Computed values

| formula | symmetry | case | functional | remark | result |
|---|---|---|---|---|---|
| bare Ir(111) | - | N atom (bonded to 2 C and Si, and to Ir of the surface; one of 2 alike) of intact adsorbed SiMe2(NMe2)2, coverage 0.98 per nm² | PBEsol ΔSCF on r2SCAN+rVV10 geometries | its lab check passed, but had no case like this | core-level N 1s binding energy (from the Fermi level, calibrated to one measured line) 399.70 eV |
| NH$_2$/NH-terminated a-Si$_3$N$_4$ (4.3 NH$_2$ nm⁻², 4.3 NH nm⁻²) | - | C atom (in a molecule with no bond to the surface; bonded to H and 2 O) of intact adsorbed HCOOH, adsorbed at a surface density of 0.86 × 10¹⁴ per cm² | r2SCAN on r2SCAN+rVV10 geometries | one small patch, and a learned potential made the glass; the surface is metastable, as it has a lower form | Bader charge of C (ground state) 1.64 e |
| ordered Hf$_{0.5}$Zr$_{0.5}$O$_2$ | Pc, no. 7 | point defect C$_\text{O}$, polar orthorhombic phase, Hf and Zr in alternate (001) planes, charge +1, spin 1/2, on the O site with 2 Hf and 2 Zr at a mean 2.19 Å, about C1 symmetry, nucleus: Zr with 7 O at 2.04 to 2.27 Å, 4.52 Å from the atom with the most spin | PBEsol on HSE06 geometries | this charge is never the stable one; the isotropic part lacks core polarization | axial ⁹¹Zr hyperfine coupling b (A∥ = a + 2b) -1.32 MHz |
| 4H-SiC | P63mc | interstitial H next to interstitial O, 4H polytype, charge 0, spin 1/2, about C1 symmetry, nucleus: C with 4 Si at 1.89 Å, 3.62 Å from the atom with the most spin | DD-PBE0 on HSE06 geometries | this charge is never the stable one | isotropic ¹³C hyperfine coupling a 31.7 MHz; axial ¹³C hyperfine coupling b (A∥ = a + 2b) 0.17 MHz; net spin on the atom (in its Voronoi cell) 0.005 electrons |